{"formula": "CaF2", "sg": "Fm-3m", "case": "Ga migration by the interstitial mechanism, path: the lowest for long-range travel, charge +3", "xc": "r2SCAN meta-GGA", "remark": "depends on the cell's size; a rival form or path lies close; not checked against measurements", "activation energy for migration under hydrostatic strain, volume change -1.5% [eV]": 1.914, "activation energy for migration under hydrostatic strain, volume change +1.5% [eV]": 1.668, "Em at -2% biaxial (001) in-plane strain, most favourable orientation [eV]": 1.982, "Em at +2% biaxial (001) in-plane strain, most favourable orientation [eV]": 1.483, "migration energy at -1% strain under uniaxial stress along [110], most favorable orientation [eV]": 1.765, "migration energy at +1% strain under uniaxial stress along [110], most favorable orientation [eV]": 1.640}
{"formula": "Si-H bond oxidation by HO2⁻ in water (Si cluster model SiH(SiH3)2-H)", "case": "additional explicit waters: none, etchant: 1 mol/L, oxidation mechanism: stepwise", "xc": "PBE0-D3(BJ)/SMD//B3LYP-D4", "remark": "this method missed its lab check; with so few waters the separated reactants lie too high, so the etchant seems too reactive", "Gibbs free energy of the reactant complex relative to the separated reactants at 25 °C [kJ mol⁻¹]": 24.4, "Gibbs energy of the addition intermediate at 25 °C measured from the isolated reactants [kJ mol⁻¹]": -7.7, "Gibbs energy at 25 °C of the 2nd TS (forming bond H–O, breaking bonds Si–H and O–O) minus that of the separated reactants [kJ mol⁻¹]": 34.2, "relative free energy of the product complex (PC) at 25 °C, with the sum of the isolated reactants set to zero [kJ mol⁻¹]": -424.3}
{"formula": "OsAl", "sg": "Pm-3m", "case": "Rh diffusion by exchange with a vacancy, substitutional on the Al site, paired with V_Al", "xc": "r2SCAN meta-GGA", "remark": "in the lowest pair an atom of Os has filled the Al vacancy and left its own site empty", "Bader charge on Rh in the most stable configuration [e]": -0.23, "μ(Rh) in the lowest-energy state [μ_B]": 0, "ΔV_rel (ground state) [Å³]": -1.0, "d_min(Rh-Os) in the lowest-energy configuration [Å]": 2.57, "d_min(Rh-Al) in the lowest-energy configuration [Å]": 2.82}
{"formula": "amorphous oxide with a metal composition of In:Ga:Zn = 10:1:1", "case": "O atom (of a hydroxyl; neighbours Zn at 2.00 Å (which has 5 O), In at 2.24 Å (6 O), In at 2.32 Å (6 O); H at 0.990 Å; 0.99 Å from the defect) at interstitial H (charge +1; as a hydroxyl; nearest metals Zn at 2.5 Å, In at 2.8 Å, In at 2.9 Å, In at 3.0 Å and In at 3.0 Å)", "xc": "r2SCAN ΔSCF", "remark": "a learned potential made the glass; the structure isn't a minimum in HSE06; includes a lasting rearrangement of the glass; without the cell's charged background, about 0.2 eV higher per unit of positive charge", "O 1s chemical shift in binding energy, referenced to the average of all O sites in the defect-free film [eV]": 1.34}
{"formula": "the reaction CH3NHCH2* → CH3NHCH* + H* on Co/Si-terminated CoSi2(110)", "xc": "harmonic transition-state theory on rev-vdW-DF2", "remark": "this method missed its lab check on barriers; the barrier may be too low, as DFT didn't follow the whole path", "log₁₀ of the forward rate constant kf (s⁻¹) at 200 °C": 2.5, "log₁₀ of the forward rate constant kf (s⁻¹) at 300 °C": 4.4, "log₁₀ of the forward rate constant kf (s⁻¹) at 400 °C": 5.7, "log10 kb (s⁻¹ per site, unit coverages) at 300 °C": 6.3}
{"formula": "the aqueous equilibrium [Sc(H2O)7]³⁺ + C6H4O2²⁻ ⇌ [Sc(C6H4O2)(H2O)4]⁺ + 3 H2O", "case": "ligand, in any protonation state: catecholate", "xc": "ωB97M-V/SMD//B3LYP-D4 with 12 explicit outer waters", "remark": "this method missed its lab check; the method's mean absolute error on like measurements is 2.5 log units", "log₁₀ K_bind (25 °C)": 21.1, "standard reaction free energy ΔG° at 25 °C [kJ mol⁻¹]": -120.2}
{"formula": "Al3Sc", "sg": "Pm-3m", "case": "L1_2, 2 GPa constant triaxial tension, additional tensile load along [100], other stress components relaxed, stress and strain referenced to the state under hydrostatic tension", "xc": "DFT (PBEsol)", "remark": "past the first instability in r2SCAN", "σ_true at 27.5% tensile strain [GPa]": 16.5, "σ_true at 30% tensile strain [GPa]": 16.4, "σ_true at 32.5% tensile strain [GPa]": 16.2, "σ_true at 35% tensile strain [GPa]": 15.9}
{"formula": "cubic GaAs", "case": "Zr_Ga defect, lowest-energy structure taken separately for each charge", "xc": "r2SCAN meta-GGA", "elastic dipole P at charge +1, Fermi level at the valence band maximum, with Pij = P δij (positive for expansion of the host) [eV]": 6.8}
{"formula": "elementary step Ti(CH3)Cl* ⟶ TiCl* + CH3* on Al3Ti(110) (Al termination) precovered with 5.7 Al(CH3)/nm²", "case": "surface cell area 1.4 nm²", "xc": "optB88-vdW//rev-vdW-DF2", "remark": "this method puts whole depositions too far uphill; the layer rearranges into a lower form than its reference; the layer has a lower arrangement that the search missed; the search may have missed a lower arrangement of the layer", "surface reaction energy ΔE, each adsorbate in its own cell [eV]": -0.15}
{"formula": "splitting of surface-bound SiH2Cl2 into adsorbed SiHCl2 and one hydrogen adatom on the silicon-terminated (10-12) face of NbSi2 precovered with 9.1 chlorine atoms per square nanometer", "case": "surface cell area 1.53 nm²", "xc": "harmonic transition-state theory on optB88-vdW//rev-vdW-DF2", "remark": "the same calculation in rev-vdW-DF2 missed its lab check on clean surfaces' barriers; the layer has a lower arrangement that the search missed; the surface itself rearranges; counts from the reactant's rearranged layer; the top may be too high, as its layer is in a higher form than the reactant's; the search may have missed a lower arrangement of the layer; may include a further rebuilding of the surface; the barrier may be far too high, as the top wasn't joined to the reactant; any barrier to entering the layer is left out; no saddle, as the path falls straight to the products", "log10(reaction probability per collision from the gas) at 300 °C, site blocking by the layer ignored": -14.3}
{"formula": "hydroxyl-covered monoclinic ZrO2(-111) with 4.5 bridged OH groups per nm²", "case": "band of the O-H stretch of hydrogen-bonded OH bonded to two Zr (one mode per cell) at the reacting site before the step O-H* + O-HfCl3* → (O)2HfCl2* + HCl (earlier: HfCl4 binds at O-H and loses Cl as HCl), cell area 1.3 nm²", "xc": "rev-vdW-DF2", "remark": "not checked against measurements", "per-cell infrared absorption intensity for light polarized normal to the surface [km/mol]": 51}
{"formula": "RuAl(110) with 1.0 F per square nanometre adsorbed on its terrace", "case": "etch step *RuF4 + *F → RuF5(g) (the Ru is an adatom, and takes F from the terrace), 1.00 nm² surface cell", "xc": "rev-vdW-DF2//r2SCAN+rVV10", "remark": "not checked against measurements; its electronic state is in doubt; r2SCAN+rVV10's magnetism here may be an artefact", "ΔEr to the lowest-energy adsorbed product found [eV]": 1.00}
{"formula": "gaseous SbOCl3", "case": "name: trichlorooxoantimony", "xc": "G0W0@ωB97X-D3(BJ)//ωB97X-D3(BJ)", "remark": "not checked against measurements", "vertical ionization energy from occupied level 8 (counted from the HOMO, degenerate levels as one) [eV]": 26.2, "vertical ionization energy from occupied level 9 (counted from the HOMO, degenerate levels as one) [eV]": 27.0, "vertical ionization energy from occupied level 10 (counted from the HOMO, degenerate levels as one) [eV]": 28.8}
{"formula": "clean AlN(0001)-2×2 with Al adatoms", "case": "reaction N2H4(g) → NH2* + NH2* (dissociative adsorption; NH2 goes to the Al adatom and NH2 to the Al rest atom) at an adatom and the nearest rest atom (bare Al and bare Al), 1.00 nm² cell", "xc": "RPBE//r2SCAN+rVV10", "remark": "not checked against measurements; an electron probably moves on adsorption; the surface has already gained unpaired spins", "binding energy before reaction (negative if bound) [eV]": -1.06}
{"formula": "cleavage of the Si–N bond of the silicon nitride cluster model SiF3-N(SiH3)2 by HF in aqueous solution", "case": "1 additional explicit water molecule(s), etchant 1 mol/L, associative pathway", "xc": "PBE0-D3(BJ)/SMD//B3LYP-D4", "remark": "this method missed its lab check; ωB97M-V's Si-N barriers are far below those from measured etch rates", "Δ‡G at 25 °C (greatest increase from the reactants or any preceding local minimum) [kJ mol⁻¹]": 66.8, "decadic logarithm of the Eyring–Polanyi rate per bond in s⁻¹ at 25 °C with etchant at 1 mol dm⁻³": 1.1}
{"formula": "intermediate of the gas-phase ligand exchange Ni(EtCp)2 + Al(CH3)3 → Ni(EtCp)(CH3) + Al(EtCp)(CH3)2", "case": "triplet, both the breaking and the forming bonds present", "xc": "ωB97X-D3(BJ)", "r(Al–C) for the bond made in the reaction [Å]": 2.18, "Al-C MBO (bond formed on reaction)": 0.72}
{"formula": "diamond cubic Si", "case": "Sr_Si defect, off-site Sr, q = +1, total spin moment 1 μB", "xc": "DFT (PBEsol)", "remark": "rough, as its spin state depends on the k-points; rough, as it relaxed to another structure than r2SCAN's; that move may be an artifact of one k-point", "d(Sr–Si) for the nearest Si atom among the neighbours of Sr and of its original site [Å]": 3.00, "distance r(Sr–Si) to the 2nd nearest of the Si atoms adjacent to Sr or to its site before relaxation [Å]": 3.04, "interatomic distance between Sr and the 3rd through 4th nearest of the silicon atoms neighboring it or its unrelaxed position [Å]": 3.06, "strontium–silicon separation for the 5th to 6th nearest Si atoms in the combined coordination environment of Sr and its original site [Å]": 3.19}
{"formula": "amorphous LaAlO3 with one added Sn atom", "case": "q = +4, EF = Eg/2 above the VBM, average of the lowest-energy sites of all cells", "xc": "DD-PBE0 on r2SCAN geometries", "remark": "not checked against measurements; a learned potential made the glass", "E_sol (ref. free Sn atom) [eV]": -2.14}
{"formula": "hydroxylated (0001) surface of α-Al2O3 with a bridging OH density of 15.3 nm⁻²", "case": "C atom (in a molecule with no bond to the surface; bonded to 3 F and C; one of 2 alike) of intact adsorbed hexafluoroacetylacetone (enol), surface concentration Γ = 0.73 nm⁻²", "xc": "PBEsol ΔSCF on r2SCAN+rVV10 geometries", "remark": "not checked against measurements; at best metastable, as a reacted form is lower; less sure, as electrons probably drifted into a level that the hole pulls down", "core-level shift of C 1s with respect to the C bonded to 3 F and C in gaseous hexafluoroacetylacetone, averaged over 2 such atoms [eV]": -1.31}
{"formula": "SiHCl3(ad) → SiHCl2(ad) + Cl(ad) on Ni/Si-terminated NiSi(111) precovered with PF3 at 2.6 × 10¹⁴ cm⁻²", "case": "surface cell area 1.16 nm²", "xc": "harmonic transition-state theory on r2SCAN+rVV10//rev-vdW-DF2", "remark": "the same calculation in rev-vdW-DF2 missed its lab check on clean surfaces' barriers; the layer rearranges into a higher form than its reference, and a lower one may exist; the saddle is mainly another motion than the bond's breaking", "log₁₀ of the forward rate constant kf (s⁻¹) at 200 °C": 5.4, "log₁₀ of the forward rate constant kf (s⁻¹) at 300 °C": 6.5, "log₁₀ of the forward rate constant kf (s⁻¹) at 400 °C": 7.3, "log10 kb (s⁻¹ per site, unit coverages) at 300 °C": -6.7, "log10(reaction probability per collision from the gas) at 300 °C, site blocking by the layer ignored": -6.4}
{"formula": "Ti2CN", "sg": "I41/amd", "case": "fluorine trapped by the nitrogen vacancy, F neighboring 6 Ti, incl. N vacancy formation, μ_F from HF with H2 as product, μ_N from pure N", "xc": "r2SCAN meta-GGA", "remark": "not checked against measurements", "E_sol (no ZPE) [eV]": 1.75, "E_sol (with ZPE) [eV]": 1.68}
{"formula": "reaction Co(iPr-amd)2* + O* → Co(iPr-amd)* + CH3CH(CH3)NC(CH3)(O)NCH(CH3)CH3* on Co(0001)", "case": "iPr-amd: N,N'-diisopropylacetamidinate", "xc": "harmonic transition-state theory on r2SCAN+rVV10//rev-vdW-DF2", "remark": "the same calculation in rev-vdW-DF2 missed its lab check on barriers; its magnetic state may differ from rev-vdW-DF2's; close to its periodic image, so may depend on the cell's size; the barrier may be too low, as DFT didn't follow the whole path; the barrier may be far too high, as the path may not begin at the reactant's lowest pose; only an estimate, as no saddle converged", "log10(kf/s⁻¹) at 200 °C, per site at unit coverages": -17.3, "log10(kf/s⁻¹) at 300 °C, per site at unit coverages": -12.7, "log10(kf/s⁻¹) at 400 °C, per site at unit coverages": -9.5, "log10 kb (s⁻¹ per site, unit coverages) at 300 °C": -9.4}
{"formula": "second transition state in the aqueous cleavage of the Si-H bond of SiH2(OH)-H by HF", "case": "3 further explicit waters, etchant at 1 mol/L, associative path; at this point: Si-H breaks and H transfer", "xc": "ωB97M-V/SMD//B3LYP-D4", "Wiberg bond order (WBO) of the silicon–hydrogen bond to the leaving group": 0.41, "IAO partial charge of the central Si [e]": 1.28, "leaving H atom charge (IAO) [e]": -0.27}
{"formula": "amorphous Ga2O3", "case": "O atom (neighbours Ga at 1.90 Å (which has 5 O), Ga at 1.90 Å (5 O), Ga at 1.95 Å (6 O)), defect-free, quenched sample 8, 1 eV broadening, energy scale calibrated to ZnO's measured peak", "xc": "LAK with a full core hole on r2SCAN geometries", "remark": "not checked against measurements; a learned potential made the glass", "cross section at the 1st of 2 maxima in the O K-edge NEXAFS spectrum [Mb]": 1.12, "O K-edge absorption cross section at the 2nd of 2 peaks [Mb]": 0.83}
{"formula": "neutral aqueous hydrolysis of Ti(OH)3–OTi(OH)3 (a cluster mimicking TiO2) at the Ti–O bond", "case": "model with 4 extra explicit waters, bond hydrolysis in pure water", "xc": "LC-ωPBE-D3(BJ)/SMD//B3LYP-D4", "remark": "this method missed its lab check; the change with temperature is unreliable; the metal has fewer neighbors than in many solids, so may react far more easily than its film; the metal may hold too few waters; ωB97M-V's barriers on metals are below measured ones; forms with a further bridge, which can be much lower, were left out", "common logarithm of the transition-state theory (TST) rate per bond per second in pure water at 80 °C": 5.3, "common logarithm of the transition-state theory (TST) rate per bond per second in pure water at 160 °C": 4.4}
{"formula": "monoclinic HfO2", "sg": "P21/c", "case": "Sc on Hf's site next to Zr on Hf's site, charge +1, spin 1, about C1 symmetry, nucleus: Sc with 7 O at 2.11 to 2.21 Å, part of the defect, 2.16 Å from the atom with the most spin", "xc": "PBEsol on HSE06 geometries", "remark": "not checked against measurements; the sign means little, as η is near 1", "e²qQ/h of ⁴⁵Sc [MHz]": 7.67}
{"formula": "Al2O3 on GaN(0001)", "case": "N atom (bonded to 3 Ga at 1.85 Å; 2.1 Å from the defect's centre; 3.5 Å into the GaN from the interface at the N face (000-1) of GaN) at a Ga vacancy (charge -2; spin moment 1 μB; 4.2 Å into the GaN from the interface at the N face (000-1) of GaN) in a stack", "xc": "PBEsol ΔSCF on HSE06 geometries", "remark": "atoms' shifts narrowly missed their lab check; one small model of the interface; the glass has partly ordered", "initial-state component of the N 1s CLS vs. the same atom in the defect-free cell [eV]": -1.77, "contribution of final-state screening to the nitrogen 1s XPS shift compared with the same atom without the defect [eV]": -0.28}
{"formula": "SiH2Cl2 adsorbate on Ge(111) with a complete Ge–Cl termination layer", "case": "molecular adsorption, coverage 0.80 nm⁻²", "xc": "rev-vdW-DF2//r2SCAN+rVV10", "remark": "not checked against measurements", "E_ads (negative for stable adsorption) [eV]": -0.23}
{"formula": "amorphous oxide with a metal composition of In:Ga:Zn = 1:3:6", "case": "O atom (bonded to 2 In and 1 Zn at 1.95 to 2.13 Å), pristine, quenched model 7", "xc": "LAK on r2SCAN geometries", "remark": "such values missed their lab check; a learned potential made the glass", "C_Q(¹⁷O) [MHz]": 2.22}
{"formula": "N on O's site with added H near the interface of amorphous SiO2 on amorphous InGaZnO4 (model 2)", "case": "d_int = 1.5 Å (in a-InGaZnO4, from interface #1)", "xc": "r2SCAN meta-GGA", "remark": "one site in one model; the passivant doesn't stay bonded at the defect; its depth differs with its charge; this method missed its lab check", "O-H bond distance, charge state +6 [Å]": 0.972, "harmonic wavenumber of the O-H stretching vibration for charge state +6 [cm-1]": 3671, "anharmonic ν(O-H), q = +6 [cm-1]": 3501, "harmonic O–D stretching frequency, charge state +6 [cm-1]": 2673, "O-D local vibrational mode (LVM) frequency with anharmonic correction, charge state +6 [cm-1]": 2581}
{"formula": "gaseous SbF2Br", "case": "name: bromodifluoroantimony", "xc": "binary-encounter-Bethe (BEB) theory on G0W0 levels//ωB97X-D3(BJ)", "remark": "not checked against measurements", "electron-impact ionization rate constant (Maxwellian EEDF, Te = 2 eV) [m³/s]": 1.8e-16, "electron-impact ionization rate constant (Maxwellian EEDF, Te = 3 eV) [m³/s]": 1.7e-15, "electron-impact ionization rate constant (Maxwellian EEDF, Te = 5 eV) [m³/s]": 1.2e-14, "electron-impact ionization rate constant (Maxwellian EEDF, Te = 10 eV) [m³/s]": 6.6e-14}
{"formula": "adsorbate-free Pt(111) surface", "case": "ordered monolayer of the sulfonic acid C4H10O3S (R-SO3H → RSO3* + ½ H2, R = butyl)", "xc": "rev-vdW-DF2", "remark": "this kind of calculation missed its lab check; at one density or more, includes a rearrangement of the surface", "most favourable monolayer density in terms of energy per molecule (of 3.75, 4.28 and 5) [molecules/nm²]": 4.28}